| crystal | symmetry | theory | calculated band gap [eV] |
|---|---|---|---|
| monoclinic KCe(SO4)2·H2O | P2_1/c, #14 | DFT-HSE06 | 4.79 |
| monoclinic CrHfSe4Tl | P2/m, #10 | r2SCAN+rVV10 | 0.84 |
| C10H10FeN4O10 | P-1 | DFT-HSE06 | 2.43 |
| K3AuSe13 | P2/c | DFT-HSE06 | 1.38 |